Simulation summary

Sr_Si in β-SiC (1 × 10^20 defects per cm^3, each with charge +2 and 2 unpaired electrons, no phonon scattering by free carriers) was studied in PBEsol (partly with r2SCAN force constants) + T-matrix and Boltzmann transport (remark: the same calculation in r2SCAN missed its lab check on dopants that give free carriers; the defect's scattering is probably a little low; leaves out scattering by the defect's spin or reorientation; may not be converged in the phonon mesh; from a small supercell, whose images affect the defect strongly), where its reduction of the lattice thermal conductivity at 300 K equals 75 % and its added thermal resistivity at 300 K equals 6.2 m K/kW. Interstitial Fe in BN (F-43m) (charge +2, no free-carrier scattering, 1e20 defects/cm³) was studied in PBEsol (partly with r2SCAN force constants) + T-matrix and Boltzmann transport (remark: the same calculation in r2SCAN missed its lab check on dopants that give free carriers; the defect's scattering is probably a little low; from a small supercell, whose images affect the defect strongly; rough, as an atom is too loosely held to be harmonic), where its reduction of the lattice thermal conductivity at 300 K equals 81 % and its added thermal resistivity at 300 K equals 4.9 m K/kW. Within r2SCAN + T-matrix and Boltzmann transport, Al_In in c-In2O3 (In site with S6 symmetry, neutral charge state, defect concentration 1 × 10²⁰ cm⁻³) (remark: this method missed its lab check) is found to have a reduction of the lattice thermal conductivity at 300 K of 5.9 % and an added thermal resistivity at 300 K of 4.7 m K/kW. Within PBEsol (partly with r2SCAN force constants) + T-matrix and Boltzmann transport, P_Zn in ZnO (defects of charge +3 at 1×10²⁰ cm⁻³, no scattering by free electrons or holes, mean over crystal directions) (remark: the same calculation in r2SCAN missed its lab check on dopants that give free carriers; the defect's scattering is probably a little low) is found to have a reduction of the lattice thermal conductivity at 300 K of 52 % and an added thermal resistivity at 300 K of 23 m K/kW. Al_B in zinc blende BP (F-43m) (neutral charge state, defect density 1×10²⁰ cm⁻³) was studied in HSE06 (partly with r2SCAN force constants) + T-matrix and Boltzmann transport (remark: the same calculation in r2SCAN missed its lab check), where its reduction of the lattice thermal conductivity at 300 K equals 55 % and its added thermal resistivity at 300 K equals 2.3 m K/kW. Zn_Ga in GaN (defects of charge -1 at 1×10²⁰ cm⁻³, no scattering by free electrons or holes, mean over crystal directions) was studied in r2SCAN + T-matrix and Boltzmann transport (remark: this method missed its lab check on dopants that give free carriers; the defect's scattering is probably a little low), where its reduction of the lattice thermal conductivity at 300 K equals 22 % and its added thermal resistivity at 300 K equals 1.2 m K/kW. Within r2SCAN + T-matrix and Boltzmann transport, interstitial Si in wurtzite AlN (P63mc) (charge +4, no free-carrier scattering, 1e20 defects/cm³, averaged over directions) (remark: this method missed its lab check on dopants that give free carriers; the defect's scattering is probably a little low; rough, as an atom is too loosely held to be harmonic) is found to have a reduction of the lattice thermal conductivity at 300 K of 69 % and an added thermal resistivity at 300 K of 6.4 m K/kW. Within PBEsol (partly with r2SCAN force constants) + T-matrix and Boltzmann transport, Mo_i in cubic diamond (C) (neutral charge state, defect density 1×10²⁰ cm⁻³) (remark: the same calculation in r2SCAN missed its lab check; from a small supercell, whose images affect the defect strongly) is found to have a reduction of the lattice thermal conductivity at 300 K of 82 % and an added thermal resistivity at 300 K of 2.0 m K/kW. Cr on Si's site in zinc-blende GeSi (F-43m) (ordered model, neutral, 2 unpaired electrons, 1e20 defects/cm³) was studied in r2SCAN + T-matrix and Boltzmann transport (remark: this method missed its lab check; leaves out scattering by the defect's spin or reorientation; the real, disordered material conducts heat much less well), where its reduction of the lattice thermal conductivity at 300 K equals 61 % and its added thermal resistivity at 300 K equals 12 m K/kW. Within r2SCAN + T-matrix and Boltzmann transport, Sn_P in GaP (q = -1, defect density 1×10²⁰ cm⁻³, without phonon-carrier scattering) (remark: this method missed its lab check on dopants that give free carriers; the defect's scattering is probably a little low) is found to have a reduction of the lattice thermal conductivity at 300 K of 62 % and an added thermal resistivity at 300 K of 16 m K/kW. Within HSE06 (partly with r2SCAN force constants) + T-matrix and Boltzmann transport, V_O in monoclinic Ga2O3 (3-coordinated O site next to two Ga_tet, net charge +2, [defect] = 1x10^20 cm^-3, free-carrier scattering not included, orientational average) (remark: the same calculation in r2SCAN missed its lab check on dopants that give free carriers; the defect's scattering is probably a little low; probably a little high, from the phonon mesh; a lower structure may have been missed; this charge state may not be the stable one) is found to have a reduction of the lattice thermal conductivity at 300 K of 25 % and an added thermal resistivity at 300 K of 20 m K/kW. Within r2SCAN + T-matrix and Boltzmann transport, Be_Ga in ZnInGaO4 (R3m) (ordered structure, charge state -1, phonon-carrier scattering neglected, defect concentration 1×10²⁰ cm⁻³, directionally averaged) (remark: this method missed its lab check on dopants that give free carriers; the defect's scattering is probably a little low; the real, disordered material conducts heat much less well; probably a little high, from the phonon mesh) is found to have a reduction of the lattice thermal conductivity at 300 K of 15 % and an added thermal resistivity at 300 K of 7.0 m K/kW. V_As in AlAs (q = +1, defect density 1×10²⁰ cm⁻³, without phonon-carrier scattering) was studied in HSE06 (partly with r2SCAN force constants) + T-matrix and Boltzmann transport (remark: the same calculation in r2SCAN missed its lab check on dopants that give free carriers; the defect's scattering is probably a little low; a lower structure may have been missed; this charge state may not be the stable one; rough, as an atom is too loosely held to be harmonic), where its reduction of the lattice thermal conductivity at 300 K equals 80 % and its added thermal resistivity at 300 K equals 40 m K/kW. P_O in α-Al2O3 (R-3c) (defects of charge -1 at 1×10²⁰ cm⁻³, no scattering by free electrons or holes, mean over crystal directions) was studied in HSE06 (partly with r2SCAN force constants) + T-matrix and Boltzmann transport (remark: the same calculation in r2SCAN missed its lab check on dopants that give free carriers; the defect's scattering is probably a little low), where its reduction of the lattice thermal conductivity at 300 K equals 26 % and its added thermal resistivity at 300 K equals 9.3 m K/kW. H on As's site in zinc-blende GaAs (F-43m) (neutral, H relaxed off the site, like an interstitial beside a vacancy, 1e20 defects/cm³) was studied in HSE06 (partly with r2SCAN force constants) + T-matrix and Boltzmann transport (remark: the same calculation in r2SCAN missed its lab check; from a small supercell, whose images affect the defect strongly; rough, as an atom is too loosely held to be harmonic), where its reduction of the lattice thermal conductivity at 300 K equals 71 % and its added thermal resistivity at 300 K equals 53 m K/kW. Te_P in InP (q = +1, defect density 1×10²⁰ cm⁻³, without phonon-carrier scattering) was studied in PBEsol (partly with r2SCAN force constants) + T-matrix and Boltzmann transport (remark: the same calculation in r2SCAN missed its lab check on dopants that give free carriers; the defect's scattering is probably a little low), where its reduction of the lattice thermal conductivity at 300 K equals 58 % and its added thermal resistivity at 300 K equals 27 m K/kW.